First-principles data

Formula  Symmetry  Functional  Result
AlPt2SrSi  P4/nmm  DFT-r2SCAN  unscreened Drude plasma energy 4.93 eV; lowest bare plasma energy over all polarisations 3.87 eV; lowest volume plasmon energy E_p 14.94 eV; −ε_1/ε_2 at 633 nm 1.1; solar energy absorption of an opaque layer 33 %; T_vis of a 10 nm film 43 %
Sr2Au4ZnGa3  P-4m2  DFT-r2SCAN  unscreened Drude plasma energy 5.04 eV; lowest bare plasma energy over all polarisations 4.41 eV; lowest volume plasmon energy E_p 11.50 eV; −ε_1/ε_2 at 633 nm 0.53; solar energy absorption of an opaque layer 31 %; T_vis of a 10 nm film 24 %
GaScGe  Cmmm  DFT-r2SCAN  unscreened Drude plasma energy 5.50 eV; lowest bare plasma energy over all polarisations 5.08 eV; lowest volume plasmon energy E_p 15.66 eV; −ε_1/ε_2 at 633 nm 0.30; solar energy absorption of an opaque layer 34 %; T_vis of a 10 nm film 21 %
Mo3Hf  Immm  DFT-r2SCAN  unscreened Drude plasma energy 6.12 eV; lowest bare plasma energy over all polarisations 5.51 eV; lowest volume plasmon energy E_p 11.01 eV; −ε_1/ε_2 at 633 nm 0.16; solar energy absorption of an opaque layer 34 %; T_vis of a 10 nm film 15 %
Ir2LaP2  I4/mmm  DFT-r2SCAN  unscreened Drude plasma energy 5.69 eV; lowest bare plasma energy over all polarisations 4.65 eV; lowest volume plasmon energy E_p 16.92 eV; −ε_1/ε_2 at 633 nm 0.15; solar energy absorption of an opaque layer 43 %; T_vis of a 10 nm film 35 %
Sc6TeSe2S3  C2/m  DFT-r2SCAN  unscreened Drude plasma energy 3.05 eV; lowest bare plasma energy over all polarisations 1.77 eV; lowest volume plasmon energy E_p 18.71 eV; −ε_1/ε_2 at 633 nm 0.42; solar energy absorption of an opaque layer 48 %; T_vis of a 10 nm film 53 %
PdMg3Sr  Pm-3m  DFT-r2SCAN  unscreened Drude plasma energy 4.43 eV; lowest volume plasmon energy E_p 9.75 eV; −ε_1/ε_2 at 633 nm 0.12; solar energy absorption of an opaque layer 42 %; T_vis of a 10 nm film 33 %; average interband ε₂ between 800 and 2500 nm 12
RhRuTiHf  P4mm  DFT-r2SCAN  unscreened Drude plasma energy 4.90 eV; lowest bare plasma energy over all polarisations 4.42 eV; lowest volume plasmon energy E_p 12.97 eV; solar energy absorption of an opaque layer 45 %; T_vis of a 10 nm film 24 %; spectral width of the indefinite-permittivity range 0.00 eV
Pt9Ca3SiB2  P-3m1  DFT-r2SCAN  unscreened Drude plasma energy 3.53 eV; lowest bare plasma energy over all polarisations 3.42 eV; lowest volume plasmon energy E_p 12.72 eV; solar energy absorption of an opaque layer 44 %; T_vis of a 10 nm film 19 %; spectral width of the indefinite-permittivity range 0.00 eV
PtNi  I4/mmm  DFT-r2SCAN  unscreened Drude plasma energy 5.56 eV; lowest bare plasma energy over all polarisations 4.87 eV; −ε_1/ε_2 at 633 nm 0.87; solar energy absorption of an opaque layer 25 %; T_vis of a 10 nm film 20 %; average interband ε₂ between 800 and 2500 nm 60
Pt2PdMn  I4/mmm  DFT-r2SCAN  unscreened Drude plasma energy 4.34 eV; lowest bare plasma energy over all polarisations 3.35 eV; −ε_1/ε_2 at 633 nm 0.27; solar energy absorption of an opaque layer 32 %; T_vis of a 10 nm film 15 %; spectral width of the indefinite-permittivity range 0.00 eV
Ta2Nb5Mo4  C2/m  DFT-r2SCAN  unscreened Drude plasma energy 6.63 eV; lowest bare plasma energy over all polarisations 5.77 eV; lowest volume plasmon energy E_p 10.85 eV; −ε_1/ε_2 at 633 nm 0.13; solar energy absorption of an opaque layer 33 %; T_vis of a 10 nm film 17 %